Computed values

amorphous InGaZnO4, O atom (bonded to 2 In and 1 Ga; 3.97 Å from the defect) at interstitial H (charge +1; as a hydroxyl; nearest metals In at 2.5 Å, In at 2.7 Å, Ga at 2.7 Å, Ga at 2.9 Å and In at 3.1 Å) by DFT-r2SCAN (remark: not checked against measurements; a learned potential made the glass; without the cell's charged background, about 0.2 eV higher per unit of positive charge; with the core hole its sign may differ) => initial-state O 1s binding-energy shift (relative to its element's mean in the defect-free film) -0.56 eV, initial-state O 1s binding-energy shift (relative to the same atom without the defect) 0.07 eV